Calculated properties

the aqueous equilibrium [TeO(OH)5]⁻ + C2H4O2 ⇌ [TeO(C2H3O2)(OH)4]⁻ + H2O (ligand, in any protonation state: acetate) was studied in ωB97M-V/SMD//B3LYP-D4 with 12 explicit outer waters (remark: not checked against measurements, and ωB97M-V/SMD's mean absolute error on binding constants is 1.8 log units), where its log_10 K (25 °C) equals -0.7 and its standard Gibbs free energy change for the reaction at 25 °C equals 4.1 kJ/mol.
Within rev-vdW-DF2, adsorbed H2 on Ru(10-15) with preadsorbed O at 11.8 atoms/nm² (lateral cell area: 1.35 nm²) (remark: the search may have missed a lower arrangement of the layer) is found to have a Bader net charge Q_ads of 0.02 e, a change in work function due to adsorption of -0.28 eV and a harmonic ν_max of the adsorbate of 2772 cm⁻¹.
The etch step H2O2(g) → H2O (near the surface, with no covalent bond to it) + O (on its neighbour Si and a further Si), with the surface's Si-Si parted (the first reaction of H2O2 near the Si-Si back bond of (*Ge)(*Si)(*SiH)SiH; Ge in place of one of the site's Si neighbours) on (2×1) Si(100) with H on every dimer atom, one each (A = 1.18 nm² per surface cell) was studied in transition-state theory on rev-vdW-DF2//r²SCAN+rVV10 (remark: r2SCAN+rVV10 missed its lab check on barriers; another bond may react more easily), where its log10 of the reaction rate per free site (s⁻¹) from the gas at 1 Torr and 25 °C equals -3.4, its log10 of the reaction rate per free site (s⁻¹) from the gas at 1 Torr and 250 °C equals -1.0, its log10 of the reaction rate per free site (s⁻¹) from the gas at 1 Torr and 600 °C equals 0.5, its log10 k_ads→TS (s⁻¹) at 25 °C, adsorbed state as reactant equals 2.8, its log10 k_ads→TS (s⁻¹) at 250 °C, adsorbed state as reactant equals 6.7 and its log10 k_ads→TS (s⁻¹) at 600 °C, adsorbed state as reactant equals 8.8.
the loss of one O atom from adsorbed WOI4 to the W(110) surface, leaving WI4* and O* was studied in r²SCAN+rVV10//rev-vdW-DF2 (remark: the same calculation in rev-vdW-DF2 missed its lab check; no saddle, as the path falls straight to the products; a reactant or product has no intact minimum; further bonds break past the saddle), where its peak energy of the proposed reaction pathway with respect to the gaseous reactant equals -8.19 eV.
Silver replacing gallium in β-gallium(III) oxide (6-fold O-coordinated Ga site, mean distance 2.00 Å, total magnetic moment 1 μB for q = +1 and 2 μB for q = 0) was studied in DD-r²SCAN, where its ΔQ in the one-dimensional configuration coordinate diagram (+1/0) equals 1.90 amu^½ Å and its largest shift in atomic position between the relaxed +1 and 0 charge states equals 0.14 Å.
Within a mean-field microkinetic model on r²SCAN+rVV10//rev-vdW-DF2 (worse than guessing on published processes), Ir thermal ALD (Ir(EtCp)(COD)/purge/CH3CH2I/purge/H2/purge) on Ir(111) (doses: 10 Pa for 2 s then 100 Pa for 10 s then 100 Pa for 10 s, with 5 s purges, cod: 1,5-cyclooctadiene) (remark: this model missed its lab check; the model has no sink for the precursor's carbon, so any that stays limits growth) is found to have a minimum ALD-window substrate temperature (50–400 °C scanned) of 350 °C.
Within LDA, Lu-substituted polar orthorhombic Hf0.5Zr0.5O2 with Lu on 6.25% of cation sites and 1.56% of the O sites vacant to compensate it ((111) film, 0% biaxial strain, one Hf15Zr15Lu2O63 SQS) (remark: not checked against measurements) is found to have a calculated E_gap (counting any defect levels) of 3.4 eV.
the Rh–La pair (neutral atoms, isolated) (lowest state found, V(r)/(Z_1Z_2e²/4πε_0r)) was studied in scalar-relativistic r²SCAN (remark: not checked against measurements; r2SCAN's free La atom has a configuration that isn't the lowest in CCSD(T)), where its Coulomb screening factor for atoms 1.8 Å apart equals -0.000144 and its Coulomb screening factor for atoms 2 Å apart equals -0.000310.